Simulation summary

At the rev-vdW-DF2 level, the band of the bend of SiH bonded to four Si (2 modes per cell) at the reacting site after the step SiH3CH3(g) → SiH2CH3* + H* (at an adatom and the nearest rest atom (bare Si and bare Si)) on clean Si(111)-2×2 with adatoms (cell area 1.5 nm²) (remark: not checked against measurements; the product may have lower forms) shows an infrared band strength per cell for out-of-plane polarisation of 0.0 km/mol.
At the rev-vdW-DF2 level, the band of the bend of OH bonded to Si (mixed with the Si-O stretch of OH bonded to Si; motion of the slab's own bonds; the highest in wavenumber of 4 such; one mode per cell) at the reacting site after the step O-H* + O-MoCl4* → (O)2MoCl3* + HCl (earlier: MoCl5 binds at O-H and loses Cl as HCl) on a-SiO2 terminated by OH at an areal density of 4.1 nm⁻² (cell area 1.5 nm²) (remark: not checked against measurements; one small patch, and a learned potential made the glass; the product may have lower forms) shows an infrared band strength per cell for out-of-plane polarisation of 46 km/mol.